Calculated properties

Formula & Symmetry & System & experimental value & Functional & Result \\
\hline
L12 Pt3Ag & Pm-3m & - & a = 3.9 Å (AuCu3 I type (L1_2)) & DFT-r2SCAN & unit cell dimension a 3.969 Å; density 18.41 g/cm3; average distance from each atom to its closest neighbor 2.806 Å; minimum first-shell coordination distance d_min of Ag 2.806 Å; first-shell Ag bond distance (max.) 2.806 Å \\
ZnMoNbTi & P4mm & -3% uniaxial strain along [001] & - & N12 & density of states within about 0.2 eV of the Fermi energy 0.811 states/eV per atom; ⟨v_F⟩ 2.925 10⁵ m/s; E(ε) − E(0) 7.603 meV atom⁻¹; σ_uniaxial (tensile > 0) -4.924 GPa \\